DFT results

formula & symmetry & method & formation enthalpy [eV/atom] & expt. \\
\hline
NaZn2GaTe4 & I-4 & r2SCAN & -0.58 & - \\
MgZr$_5$In$_3$ & No. 193 & r2SCAN & -0.33 & - \\
BaLaSn & No. 139 & PBEsol & -0.60 & - \\
KBe2(BO3)F2 & R-3c & r2SCAN & -3.04 & - \\
L12 Ni$_3$Ge & No. 221 & r2SCAN & -0.24 & formation enthalpy -117 kJ/mol \\
white tin (tin) & - & r2SCAN & 0.13 & Sn (grey, Fd-3m): formation enthalpy -2.1 kJ/mol (relative to white Sn) \\
Sc$_3$HfN$_4$ & No. 65 & r2SCAN & -2.19 & - \\
Li$_4$V$_7$O$_{12}$ & No. 2 & r²SCAN+U & -2.44 & - \\
HfTa6Mo5 & Immm & r2SCAN & -0.12 & - \\
Fe3Pt & P63/mmc & r2SCAN & -0.12 & - \\
CaCu4As3 & P4/mmm & r2SCAN & -0.35 & - \\
GdS$_2$ (gadolinium disulfide) & No. 14 & r2SCAN & -1.98 & - \\
Ag$_2$In$_3$ & No. 164 & r2SCAN & 0.00 & - \\
CsNO3 & Pmmn & r2SCAN & -1.07 & CsNO3 (II, P31): formation enthalpy -494.2 kJ/mol (298 K) \\
CaMoN$_3$ & No. 12 & r2SCAN & -0.76 & - \\
Sr$_2$DyMoO$_6$ & No. 14 & HSE06 & -2.86 & - \\
CaPb$_2$RuO$_6$ & No. 14 & r2SCAN & -1.60 & - \\
Ni$_3$RhSi$_4$ & No. 6 & r2SCAN & -0.56 & - \\
CaV2O6 & Pbcn & r2SCAN & -2.81 & CaV2O6 (C2/m): formation enthalpy -2329.3 kJ/mol, or -2.6824 eV/atom (single crystal, 298 K) \\
Sr3Ni4In4 & I-43m & PBEsol & -0.31 & - \\
BiSbS3 & Pnma & HSE06+D3 & -0.36 & - \\
scheelite-type bismuth(III) arsenate & - & r2SCAN & -1.42 & BiAsO4 (phase not stated): formation enthalpy -795.21 kJ/mol (298.15 K) \\
Cu$_2$Ga$_2$SeS$_3$ & No. 5 & r2SCAN & -0.67 & - \\
MoMn$_3$B$_4$ & No. 6 & r2SCAN & -0.46 & - \\
SiNCl & No. 29 & r²SCAN+D4 & -1.41 & - \\
MnSb$_2$O$_4$ & No. 135 & r²SCAN+U & -1.67 & - \\
CaHg$_4$ & No. 87 & r²SCAN+rVV10 & -0.35 & - \\
Li$_2$CoGa$_8$ & No. 123 & r2SCAN & -0.18 & - \\
Zn4OSe3 & P-43m & r2SCAN & -0.92 & - \\
HfO2 & Pbcn & r2SCAN & -3.77 & HfO2 (phase not stated): formation enthalpy -273.6 kcal/mol (298.15 K, combustion calorimetry) \\
Sc$_3$SiTe$_2$ & No. 12 & r2SCAN & -1.20 & - \\
ZnAu$_2$SnSe$_4$ & No. 82 & HSE06 & -0.32 & - \\